Simulation summary

DD-PBE0 on HSE06 geometries gives C on Si's site next to a vacancy of Si in zinc-blende SiGe in F-43m (an ordered alloy, charge +1, spin 1/2, about Cs symmetry, nucleus: Ge with 1 C at 2.07 Å and 2 Si at 2.47 Å, with the most spin) (remark: sensitive to the k-mesh; the isotropic part lacks core polarization) an isotropic hyperfine coupling A_iso of the ⁷³Ge nucleus of -122 MHz and a ⁷³Ge dipolar hyperfine constant T (A∥ = a_iso + 2T) of -15.0 MHz.
HSE06-D3(BJ) predicts that the band of the bend of NH bonded to two Si (the lower in wavenumber of 2 such; one mode per cell) at the reacting site before the step N-H* + SiMe3Cl → N-SiMe2Cl* + CH4 on β-phase Si₃N₄ (0001) surface with areal densities of 6.0 NH₂/nm² and 6.0 NH/nm² (cell area 1.5 nm²) (remark: not checked against measurements; less sure, as it couples to atoms that were held) has an integrated IR absorption intensity per cell, polarised along the surface normal of 0.1 km/mol.
r²SCAN gives an H atom (neighbours Ga at 1.55 Å (which has 4 O); nearest O at 2.33 and 2.43 Å) at interstitial H (charge -1; as H on metal; nearest metals Ga at 1.5 Å, Zn at 2.6 Å, Ga at 3.0 Å, Ga at 3.0 Å and Ga at 3.1 Å) in amorphous 1:3:2 indium-gallium-zinc oxide (remark: such values missed their lab check, which had only other elements; a learned potential made the glass; usually not the lowest form at this charge) a ²H quadrupole coupling C_Q (eQV_zz/h) of 0.077 MHz and an asymmetry parameter of the nuclear quadrupole interaction of 0.07.
HSE06 on r²SCAN geometries predicts that a Ga atom (bonded to 5 O; to 4 O without the defect; 3.34 Å from the defect) at an O vacancy holding two H (charge 0; as two H on metals; the missing O was bonded to 1 Ga and 2 Zn; nearest metals Zn at 1.5 Å, Zn at 2.7 Å, Zn at 2.8 Å, Zn at 3.5 Å and Ga at 3.5 Å) in amorphous InGaZnO₄ (remark: such values missed their lab check; a learned potential made the glass; the structure isn't a minimum in HSE06; includes a lasting rearrangement of the glass) has a ⁷¹Ga QCC (C_Q) of -8.0 MHz.
ωB97M-V/C-PCM//B3LYP-D4 gives aqueous Ge-Si scission with HF as the etching species (Ge(GeH₃)(SiH₃)(OH)-SiH₃ cluster for SiGe) (3 more waters included explicitly, 1 mol dm⁻³ etchant, proceeds directly with no adduct) (remark: this method missed its lab check; the change with temperature is unreliable; ωB97M-V's barriers for Ge and SiGe are far above those from measured etch rates) a log₁₀(k_TST/s⁻¹) per bond (80 °C, [etchant] = 1 M) of -13.2.
one-shot HSE06 on r²SCAN+rVV10 orbitals and geometries predicts that a Pca2_1 ZrO₂ (101) slab in vacuum (8 cation layers) (polar along c, each face carrying 3 NH₃ per 37 Å² surface cell) (remark: not checked against measurements; includes the effect of the field from its faces' net charge; it may have no barrier to the lower form; only metastable) has a surface excess energy per unit area relative to the parent crystal and gaseous NH₃ at 0 K, averaged over both sides of 0.684 J/m2, an energy with respect to the bulk monoclinic (P21/c) phase and isolated NH₃ at 0 K of 260.4 meV per cation and an energy of adsorption on the initially bare film, per NH₃ (negative when energetically favoured) of -0.845 eV.
r²SCAN gives Cs₃Cu₈Se₆ in C2/m (r²SCAN geometry, b < c < a setting) a ρλ (constant λ, from direction-averaged σ) of 58.3 ×10⁻¹⁶ Ω m².
HSE gives O at an interstitial site in amorphous In-Ga oxide (In:Ga = 3:1 at. ratio) (E_F = E_CBM, μ = ½E(O₂)) (remark: a learned potential made the glass; not checked against measurements, and a related check on crystals missed) a standard deviation of the formation energy over sites, charge state 0 of 0.14 eV and a standard deviation of the formation energy over sites, charge state -2 of 0.31 eV.
r²SCAN gives an O atom (bonded to 2 In and 2 Zn; 3.35 Å from the defect) (the lower in shift of 2 such) at interstitial H (charge -1; as a hydroxyl; nearest metals Zn at 2.3 Å, Zn at 2.4 Å, In at 2.7 Å, Zn at 2.7 Å and Zn at 2.8 Å) in In-Zn-O in the amorphous phase (In:Zn at. ratio 1:3) (remark: not checked against measurements; a learned potential made the glass; it may ionize in a larger cell; metals trap two of the electrons, and in HSE06 such forms are almost never as stable as charge +1; without the cell's charged background, about 0.2 eV higher per unit of positive charge; with the core hole its sign may differ) an initial-state chemical shift of the O 1s binding energy from its mean in the defect-free film of -0.53 eV and an initial-state O 1s core-level binding energy shift relative to the same atom in the defect-free structure of -0.61 eV.
HSE gives a Si vacancy close to the interface of a Si₀.₅Ge₀.₅ epilayer pseudomorphically strained to Si(001) (2.1 angstroms inside the Si₀.₅Ge₀.₅ from interface 1, at a site with 2 Ge and 2 Si bonds) (remark: one site in one model; a nearby site is lower; a lower state of another sort isn't counted; this method missed its lab check) an optical (vertical) defect level for charge 0 → -1, referenced to the valence band edge of Si₀.₅Ge₀.₅ of 0.48 eV, a relaxation energy after the vertical transition from charge 0 to -1 of 0.16 eV, an optical (vertical) defect level for charge -1 → 0, referenced to the valence band edge of Si₀.₅Ge₀.₅ of 0.17 eV, a relaxation energy after the vertical transition from charge -1 to 0 of 0.15 eV and a ΔQ (0/-1) of 2.9 amu^½ Å.
transition-state theory on HSE06-D3(BJ)//r²SCAN+rVV10 predicts that methanesulfonic acid adsorbed on amorphous SiO₂ with 4.1 OH per 100 Å² of surface (supercell area 1.45 nm², p_gas = 10 Pa) (remark: not checked against measurements; one patch of a glass that a learned potential made; the slab has a lower form) has a lg θ_eq for molecular adsorption at 250 °C, with no reactions considered of -1.9.
r²SCAN+rVV10 predicts that a pseudomorphic Al overlayer on W(100) (remark: this method missed its lab check on wetting; the slab's magnetism may be an artefact) has a ΔE per atom for adding monolayer 1 from unstrained bulk metal (< 0 for wetting) of -2.03 eV, an energy per atom to add ML 2, referenced to strain-free bulk metal of 0.13 eV, an energy per atom to add ML 3, referenced to strain-free bulk metal of -0.27 eV, a formation energy of the first monolayer per unit area, from the bulk metal and the bare substrate of -3.25 J/m2, a −E_ads per atom for the first monolayer, relative to free atoms (positive = bound) of 5.77 eV and an energy per atom to bury the first monolayer beneath the top substrate layer of 2.53 eV.
PBE0-D3(BJ)//ωB97X-D3(BJ) predicts that gaseous SnH(OMe)3 (name: hydridotrimethoxotin) (remark: not checked against measurements) has an ionization energy without geometry relaxation of 9.53 eV, an adiabatic ionization potential of 9.02 eV, an EA_adiab of 0.76 eV and a vertical detachment energy of the anion of 2.30 eV.
r²SCAN predicts that an O atom (bonded to 2 Ga and 1 Zn; 2.91 Å from the defect) at an O vacancy holding two H (charge +2; as one H on metal and a hydroxyl; the missing O was bonded to 3 Ga; nearest metals Ga at 1.8 Å, Ga at 2.4 Å, Ga at 2.8 Å, Ga at 2.9 Å and Ga at 3.1 Å) in amorphous In-Ga-Zn oxide (In:Ga:Zn = 1:4:1) (remark: not checked against measurements; a learned potential made the glass; without the cell's charged background, about 0.2 eV higher per unit of positive charge; with the core hole its sign may differ) has an initial-state chemical shift of the O 1s binding energy from its mean in the defect-free film of 0.01 eV and an initial-state O 1s core-level binding energy shift relative to the same atom in the defect-free structure of -0.16 eV.
RPBE//r²SCAN+rVV10 predicts that the reaction O(surface) + 2 HCl(g) → 2 Cl(surface) + H2O(g) on initially bare (110)-oriented rutile TiO₂ after replacement of 5.2 × 10¹⁴ O atoms/cm² with 2 Cl per atom removed (1.15 nm² surface cell) (remark: not checked against measurements; a rebuilt layer, which a real surface needn't reach; sensitive to the slab's thickness) has an integral reaction energy at this coverage, averaged from zero coverage of -0.06 eV and an average ΔE of reaction over the coverage range from 3.5 per nm² to the present coverage of -0.04 eV.
CCSD(T)//ωB97X-D3(BJ) gives the dissociation of an isolated BiCl₂ molecule into BiCl and Cl⁻ upon capture of a free electron (remark: not checked against measurements) an E_th (thermochemical, 0 K) of -0.87 eV.